Simulation summary

orthorhombic ordered RbLi₂P₀.₅Sb₀.₅ in Pmm2, no. 25 | PBEsol+D4 | volume 25.3 Å3/atom
tetragonal ZnRhMg in I4mm, no. 107 | rSCAN | calculated band gap 0.00 eV
trigonal Mn₆N in P3̄1m, no. 162, ε_biax = +1.6% in the (0001) plane | PBEsol | calculated band gap 0.00 eV
tetragonal InRhIrTi in I4̄m2, no. 119 | PET-OMAD-S (machine-learned potential) | wavenumber of the lowest-lying optical phonon at the Brillouin zone centre (negative if imaginary) 137.9 cm⁻¹
trigonal GaCsPH in P3m1, no. 156 | LDA (remark: without LO-TO splitting) | maximum zone-center phonon frequency (no LO-TO splitting) 1677 cm⁻¹
Cu2Bi2O2SSe in P4mm | vdW-DF2 | volume 19.0 Å3/atom
chalcopyrite AgInSe2 in I-42d | HSE06 | ΔHf -0.55 eV atom⁻¹; vs experiment: formation enthalpy -241.8 kJ/mol, or -0.6265 eV/atom
SrCaTi2O6 in Pmc21 | r2SCAN | wavenumber of the lowest-lying optical phonon at the Brillouin zone centre (negative if imaginary) 65.33 cm⁻¹ | average ε∞ 5.447 | long-wavelength index of refraction (isotropic average) 2.334
orthorhombic GeGa₂O₄ in Ama2, no. 40, ε_biax = +2% in the (010) plane | PBEsol (remark: without LO-TO splitting) | maximum zone-center phonon frequency (no LO-TO splitting) 825 cm⁻¹
tetragonal ordered Sc₀.₅In₀.₅N in P4̄m2, no. 115 | PBEsol (remark: without LO-TO splitting) | maximum zone-center phonon frequency (no LO-TO splitting) 589 cm⁻¹
tetragonal BeZnSi₂Bi₄ in I4̄, no. 82 | HSE06 | calculated minimum direct band gap 0.165 eV
TiPdS2 in R-3m | PBEsol (remark: without LO-TO splitting) | maximum zone-center phonon frequency (no LO-TO splitting) 468 cm⁻¹
SrTiF6 in R-3m, -0.75% biaxial strain in the (0001) plane | HSE06 | calculated minimum direct band gap 6.687 eV
2H-TaS2 in P63/mmc, -3% biaxial strain in the (0001) plane | rev-vdW-DF2 | wavenumber of the lowest-lying optical phonon at the Brillouin zone centre (negative if imaginary) 30.47 cm⁻¹
rhombohedral MoSeTe in R3m, no. 160, ε_biax = -3% in the (0001) plane | HSE12 | calculated minimum direct band gap 2.066 eV
tetragonal MnLiCsTe₂ in I4̄m2, no. 119, ε_biax = +1.6% in the (001) plane | HSEsol (remark: not the ground state; without LO-TO splitting) | maximum zone-center phonon frequency (no LO-TO splitting) 309 cm⁻¹